Simulation summary

Formula; Symmetry; System; Method; Remark; Result
c-ZrO2 (100) slab in vacuum (Fm-3m, 6 cation layers); -; bare slab, symmetry preserved; r2SCAN+rVV10; "not checked against measurements; keeps its phase only while its symmetry is held"; "interlayer separation Δz between cation planes 1 and 2 (plane 1 at the surface, two-face average) 2.468 Å; interlayer separation Δz between cation planes 2 and 3 (plane 1 at the surface, two-face average) 2.566 Å; interlayer separation Δz between cation planes 3 and 4 (plane 1 at the surface, two-face average) 2.533 Å"
amorphous Ga-Zn oxide (Ga:Zn = 5:1); -; Zn atom (bonded to 4 O at 1.91 to 2.06 Å), defect-free, quenched sample 2; r2SCAN with semicore states; "such values missed their lab check; a learned potential made the glass"; ⁶⁷Zn NQCC (C_Q) -25.1 MHz
one aluminum atom on an unsupported 1H-MoTe2 monolayer with a pair of tellurium vacancies stacked directly above one another in the two faces; -; -; rev-vdW-DF2 on r2SCAN+rVV10 geometries; the same calculation in r2SCAN+rVV10 missed its lab check; "−ΔE_ads at the most stable site, relative to the free atom 3.14 eV; energy at the most stable site relative to an adatom on the pristine sheet -1.81 eV"
NH adlayer on the Al/Sc-terminated Al3Sc(111) surface; -; slab area 1.16 × 10⁻¹⁴ cm² per cell; rev-vdW-DF2; "not checked against measurements; the surface itself rearranges"; average formation energy per adsorbate with respect to NH3 and H2 gases, 13.8 adsorbates/nm² -1.04 eV
interstitial Mn in amorphous SiO2; -; in the 0 charge state, mean over the most stable site of each cell; PBEsol on r2SCAN geometries; "not checked against measurements; a learned potential made the glass"; "formation energy with μ_Mn = E(bulk Mn) 3.30 eV; solution energy (atomic Mn reference) -1.25 eV"
Al2Cu; I4/mcm; Al-rich by 0.2 at.%; r2SCAN + dilute-defect thermodynamics; this method missed its lab check on diffusion in compounds; "Q_eff (Al vacancy, ∥ c, 300 °C), formation plus migration 2.02 eV; Q_eff (Cu vacancy, ∥ c, 300 °C), formation plus migration 1.26 eV; effective activation energy for diffusion along c via the Al antisite-vacancy pair at 300 °C (formation + migration) 1.27 eV; effective activation energy for divacancy-mediated diffusion along the c axis at 300 °C (formation + migration) 2.40 eV; effective activation energy of Al interstitial diffusion along the c axis at 300 °C (formation + migration) 2.49 eV; effective activation energy of Cu interstitial diffusion along the c axis at 300 °C (formation + migration) 2.40 eV"
one S atom in Ta(110) (substitutional site, top surface layer); -; S shifts off the site during geometry optimization; BEEF-vdW on rescaled rev-vdW-DF2 geometries; the same calculation in rev-vdW-DF2 missed its lab check on pure metals; "substitution energy of S for Ta (S referenced to gas-phase H2S minus H2, Ta to solid Ta) -1.95 eV; seg. energy (ref. like site at depth 4.6 Å, negative favors this site) -2.35 eV"
gas-phase reaction Mg(OiPr)2 + H2O → Mg(OH)(OiPr) + iPrOH; -; -; ωB97M-V//PBE0-D3(BJ); "not checked against measurements; the saddle lies below the separated products; the reactants first form a complex; the barrier from the reactants' complex may be much higher"; "single-step enthalpy barrier at 298 K from separated reactants -80.6 kJ/mol; Gibbs free energy of activation at 298 K and 1 bar (one step, relative to separated reactants) -35 kJ/mol; Gibbs free energy of activation at 500 K and 1 bar (one step, relative to separated reactants) -4 kJ/mol; Gibbs free energy of activation at 700 K and 1 bar (one step, relative to separated reactants) 27 kJ/mol"